Calculated properties

[PBEsol] lithium barium antimonide LiBaSb (space group P4/nmm, tetragonal): polycrystalline shear modulus in the Voigt-Reuss-Hill approximation = 20.93 GPa, Hill Young's modulus E_H = 51.70 GPa, elastic modulus C11 = 65.02 GPa, elastic modulus C12 = 14.97 GPa, elastic modulus C13 = 20.81 GPa, elastic modulus C33 = 50.26 GPa